DFT results

When the gas-phase dissociative ionization e⁻ + Zn(allyl)Me → ZnMe⁺ + allyl + 2 e⁻ is calculated with PBE0-D3(BJ)//ωB97X-D3(BJ) (remark: not checked against measurements), the thermochemical threshold at 0 K is 9.62 eV. When the band of the Si-N stretch of N bonded to Hf and two Si (mixed with the Hf-N stretch of N bonded to Hf and two Si; skeletal bend at Si bonded to four N; one mode per cell) at the reacting site after the step Hf(NEtMe)4 → Hf(NEtMe)3* + NEtMe* on clean (0001) surface of the β polymorph of Si3N4 (A_cell = 1.5 nm²) is calculated with GGA-PBEsol (remark: not checked against measurements; the product may have lower forms; less sure, as it couples to atoms that were held), the IR intensity per cell with the field normal to the surface is 59 km/mol. When the reaction SiMe3(NMe2) → SiMe3* + NMe2* (SiMe3(NMe2) = (dimethylamino)trimethylsilane) on clean Cu(110) (slab cell with a surface area of 1.08 nm²) is calculated with r2SCAN+rVV10, the partial charge of the reacting Cu atom at the transition state from Bader analysis is -0.02 e, the partial charge of the reacting Si atom at the transition state from Bader analysis is 2.49 e and the partial charge of the reacting N atom at the transition state from Bader analysis is -1.20 e. When NiAl (CsCl structure) Σ3 (112)[1-10] STGB containing Si substituted for Al (with 1.24 solute atoms per square nanometre) is calculated with GGA-PBEsol (remark: not checked against measurements), the lowest segregation energy relative to the same kind of site in bulk NiAl (negative if bound) is -0.09 eV.